DFT results

With HSE06 on r2SCAN+rVV10 geometries, we obtain for layered hexagonal (held flat) Al0.75Sc0.25N with Y on 8.33% of the cation sites (clamped to the wurtzite phase's (0001) plane at +3% biaxial strain, one quasi-random Al32Sc12Y4N48 cell) (remark: not checked against measurements) a VBM relative to the wurtzite film's VBM (anion-aligned) of 0.89 eV and a conduction band minimum relative to that of the wurtzite film, aligned at the anions of -0.39 eV.
Calculations on Sc-substituted GaN in the layered hexagonal phase, kept flat, with Sc at 33.3% cation-site occupancy (in-plane lattice fixed to that of wurtzite (0001) at +2% biaxial strain, one Ga32Sc16N48 special quasirandom structure) with HSE06 on r2SCAN+rVV10 geometries (remark: not checked against measurements) yield a VBM relative to the wurtzite film's VBM (anion-aligned) of 0.69 eV and a conduction band minimum relative to that of the wurtzite film, aligned at the anions of 0.32 eV.
With HSE06 on r2SCAN+rVV10 geometries, we obtain for layered hexagonal (held flat) GaN with In on 33.3% of the cation sites (clamped to the wurtzite phase's (0001) plane at -2% biaxial strain, one quasi-random Ga32In16N48 cell) (remark: not checked against measurements) a VBM relative to the wurtzite film's VBM (anion-aligned) of -0.29 eV and a conduction band minimum relative to that of the wurtzite film, aligned at the anions of -0.23 eV.